Calculated properties

[DFT-r2SCAN] Zr3Ru2Pt in P4/mmm: atomic volume = 18 Å³ per atom
[MACE-MPA-0 (machine-learned potential)] CaO6Br2 in C2/c, #15: atomic volume = 16 Å³ per atom
[DFT-PBEsol] NbRh2 in P6_3/mmc, #194: electronic DOS in a window of about ±0.4 eV centered on the Fermi energy = 1.168 states/eV per atom
[DFT-r2SCAN] CoPt7Ge4 in Pm, +3% biaxial strain in the (001) plane: computed bandgap = 0.0 eV
[GAM] CrRu8 in I4/mmm, #139: atomic volume = 14 Å³ per atom
[DFT-HSE06] Cr6AgSe8 in R-3, #148: atomic volume = 18 Å³ per atom
[DFT-PBEsol] TaNb6WC4 in P3m1, +0.5% biaxial strain in the (0001) plane: atomic volume = 14 Å³ per atom
[DFT-r2SCAN] NiMgAs in F-43m, #216: electronic DOS in a window of about ±0.2 eV centered on the Fermi energy = 0.518 states/eV per atom, avg. Fermi velocity vF = 5.848 10⁵ m/s, VRH shear modulus G = 43.01 GPa, Young's modulus (Voigt–Reuss–Hill average) = 113.4 GPa, C11 = 160.2 GPa, C12 = 76.10 GPa
[r2SCAN+rVV10] HfZrTiWS8 in P2/m, #10: atomic volume = 20 Å³ per atom
[PET-OMat-S (machine-learned potential)] CoPd3GeSi3 in Pm: atomic volume = 15 Å³ per atom
[MS0] Ti5Mg2 in C2/m, #12, uniaxial strain ∥ [010]: +0.75%: electronic DOS in a window of about ±0.2 eV centered on the Fermi energy = 1.247 states/eV per atom
[PET-MAD-S 1.6 (machine-learned potential)] In2GaAs3 in C2/m, #12, under 3 GPa: atomic volume = 21 Å³ per atom